Calculations on a (100)-oriented surface of Pt-Ni-Ga compound Pt₄Ni₄Ga (I4/mmm) (7.8 Å film) with DFT-LDA (remark: doubtful: it includes the strain energy of another functional's geometry) yield a surface energy of 2.96 J/m². Calculations on a (100)-oriented surface of Ba₂CuO₃ (barium copper oxide) (Immm) (9.4 Å film) with r2SCAN meta-GGA yield a surface energy of 1.32 J/m². Calculations on a (101̄0)-oriented surface of ZnPbF₆ (zinc lead fluoride) (R3̄) (7.6 Å film) with HISS+SOC (remark: doubtful: it includes the strain energy of another functional's geometry) yield a surface energy of 0.63 J/m². Calculations on a (001)-oriented surface of Hf₂Nb₂C₃ (hafnium niobium carbide) (C2/m) (10.7 Å film) with rev-vdW-DF2 (remark: doubtful: it includes the strain energy of another functional's geometry) yield a surface energy of 2.57 J/m². With WC, we obtain for the Nb₃MoCN₂(100) surface (Immm) (8.7 Å film) (remark: doubtful: it includes the strain energy of another functional's geometry) a surface energy of 1.96 J/m². Calculations on the (010) surface of TmSeO3Cl (Pnma) (10.3 Å film) with PET-OMat-S (machine-learned potential) yield a surface energy of 0.38 J/m². Calculations on a (110)-oriented surface of Sr₂RuH₆ (strontium ruthenium hydride) (Fm3̄m) (5.3 Å film) with SevenNet-l3i5 (machine-learned potential) yield a surface energy of 0.43 J/m². Calculations on the (10-10) surface of TiTaAl (P63/mmc) (11.8 Å film) with r2SCAN meta-GGA yield a surface energy of 2.54 J/m². With r2SCAN meta-GGA, we obtain for the (110) surface of PdNi3B2 (Fmm2) (7.5 Å film) (remark: doubtful: the cells may differ in a second way, such as a distortion that only some of them made, so their differences needn't come from the stated change) a surface energy of 1.95 J/m². With r2SCAN meta-GGA, we obtain for the CdZn₃Se₂Te₂(112̄0) surface (P3m1) (8.4 Å film) a surface energy of 0.19 J/m². With r2SCAN+D3(BJ)-ATM, we obtain for a (101̄0)-oriented surface of Ru-Cu-Al compound Ru₃CuAl₂ (P3̄m1) (14.5 Å film) (remark: doubtful: it includes the strain energy of another functional's geometry) a surface energy of 2.62 J/m². Calculations on a (100)-oriented surface of YPt₂GaGe (yttrium platinum gallium germanide) (P4/nmm) (4.1 Å film) with HISS (remark: doubtful: it includes the strain energy of another functional's geometry) yield a surface energy of 1.22 J/m². With HISS+SOC, we obtain for a (001)-oriented surface of Ta-Ru-Pt compound Ta₂RuPt (C2/m) (4.8 Å film) (remark: doubtful: it includes the strain energy of another functional's geometry) a surface energy of 2.46 J/m². With DFT-LDA, we obtain for a (110)-oriented surface of Ti-Co-Ni-Zn compound TiCoNiZn (F4̄3m) (10.2 Å film) (remark: doubtful: it includes the strain energy of another functional's geometry) a surface energy of 2.24 J/m². With r2SCAN meta-GGA, we obtain for a (110)-oriented surface of Ta-W-Al compound Ta₅W₄Al (P4/mmm) (9.2 Å film) a surface energy of 2.82 J/m². With PET-OMAD-S (machine-learned potential), we obtain for the BaSbAs(112̄0) surface (P3m1) (7.2 Å film) (remark: doubtful) a surface energy of 0.34 J/m². Calculations on a (101)-oriented surface of Hf-Pd-Zn compound HfPd₄Zn₅ (P4/mmm) (12.1 Å film) with HSE12 (remark: doubtful: it includes the strain energy of another functional's geometry) yield a surface energy of 1.60 J/m². Calculations on the (100) surface of Ca2Rh2Sb (C2/c) (9.6 Å film) with optPBE-vdW (remark: doubtful: it includes the strain energy of another functional's geometry) yield a surface energy of 1.17 J/m². Calculations on the Cd₂HgSSe₂(100) surface (Cmc2₁) (12.8 Å film) with r2SCAN+D3(BJ)-ATM yield a surface energy of 0.42 J/m². Calculations on a (010)-oriented surface of ZnBi₂F₈ (zinc bismuth fluoride) (C2/m) (11.0 Å film) with HSE06 hybrid DFT (remark: doubtful: the cell may not be fully relaxed) yield a surface energy of 0.40 J/m². With MEAM (force field), we obtain for the (100) surface of Ag5Cu3 (C2/m) (9.0 Å film) a surface energy of 1.05 J/m². Calculations on the YAlCO(112̄0) surface (P6₃mc) (8.6 Å film) with DFT (PBEsol) yield a surface energy of 1.80 J/m². With PET-OMAD-S (machine-learned potential), we obtain for a (001)-oriented surface of W-Pt compound WPt₈ (I4/mmm) (5.8 Å film) a surface energy of 2.43 J/m². Calculations on the V₂CGe(112̄0) surface (R3m) (7.4 Å film) with SevenNet-l3i5 (machine-learned potential) yield a surface energy of 2.29 J/m². Calculations on the (10-10) surface of Hf2TiAl3 (P63/mmc) (13.9 Å film) with MACE-MPA-0 (machine-learned potential) yield a surface energy of 1.61 J/m². Calculations on the (11-20) surface of Nb2GaC (R-3m) (9.4 Å film) with r2SCAN+D3(BJ)-ATM (remark: doubtful: it includes the strain energy of another functional's geometry) yield a surface energy of 2.66 J/m². Calculations on the (010) surface of InGeTe3 (P21/m) (4.2 Å film) with r2SCAN+D3(BJ)+SOC (remark: doubtful: it includes the strain energy of another functional's geometry) yield a surface energy of 0.29 J/m². With GAM, we obtain for the Ag₂Au₂AsF(010) surface (Fdd2) (3.6 Å film) (remark: doubtful: it includes the strain energy of another functional's geometry) a surface energy of 0.17 J/m². Calculations on a (101̄0)-oriented surface of Cr-Ir compound CrIr₂ (P6̄2m) (12.4 Å film) with r2SCAN meta-GGA (remark: doubtful: it includes the strain energy of another functional's geometry) yield a surface energy of 2.24 J/m². With TM, we obtain for a (110)-oriented surface of Ni-Ag-Al compound NiAgAl₂ (P4/mmm) (12.3 Å film) (remark: doubtful: it includes the strain energy of another functional's geometry) a surface energy of 1.60 J/m². Calculations on a (100)-oriented surface of Ag-In compound Ag₇In₃ (C2/m) (7.3 Å film) with WC (remark: doubtful: it includes the strain energy of another functional's geometry) yield a surface energy of 1.06 J/m². Calculations on the MgSO₄(100) surface (I4̄) (10.4 Å film) with r2SCAN+D3(BJ) (remark: doubtful: it includes the strain energy of another functional's geometry) yield a surface energy of 0.53 J/m².